Calculated properties

BH/Mo(321) (1.11 nm² cell) was studied in rev-vdW-DF2, where its average formation energy per adsorbed species at 0.9 per square nanometre, relative to BH3 and H2 in the gas phase equals -2.09 eV, its average formation energy per adsorbed species at 2.7 per square nanometre, relative to BH3 and H2 in the gas phase equals -2.09 eV, its average formation energy per adsorbed species at 5.4 per square nanometre, relative to BH3 and H2 in the gas phase equals -2.07 eV, its average formation energy per adsorbed species at 8.1 per square nanometre, relative to BH3 and H2 in the gas phase equals -1.99 eV, its average formation energy per adsorbed species at 10.8 per square nanometre, relative to BH3 and H2 in the gas phase equals -1.96 eV and its average formation energy per adsorbed species at 13.5 per square nanometre, relative to BH3 and H2 in the gas phase equals -1.92 eV.